compound, space group, case, method, frequency of the lowest Γ-point optical mode (negative values denote imaginary frequencies) [cm⁻¹]
CdLaSn, "P6_3/mmc, no. 194", -, SevenNet-0 (machine-learned potential), -50.39
defect chalcopyrite MnGa2S4, -, -, hybrid DFT (HSE06), 105.3
CaIrSn, "P4/nmm, no. 129", pressurized to 4.5 GPa, DFT (r2SCAN), 92.50
GeSn3, I-42d, -, DFT (LDA), 47.85
Mg4HgZnO6, "P-3m1, no. 164", -, SevenNet-0+D3(BJ) (machine-learned potential), -45.52
ordered In0.75Ga0.25As, "Pmm2, no. 25", -, DFT (LDA), 47.92
ordered In0.8Ga0.2P, "I-4, no. 82", -, MACE-MPA-0 (machine-learned potential), 75.11
Zn2Hg4Se3S3, "P1, no. 1", -, DFT (r2SCAN), 23.42
MgSc2InN, P4/mmm, -, N12, 152.1
ε-Ti2N, "P4_2/mnm, no. 136", -2% biaxial strain parallel to (110), MACE-MPA-0 (machine-learned potential), 86.43
IrPdCuGa, "F-43m, no. 216", -1% biaxial strain parallel to (001), SOGGA, 146.5
KInSe, "Cmcm, no. 63", in the KAuSe lattice, hybrid DFT (HSE06), -82.62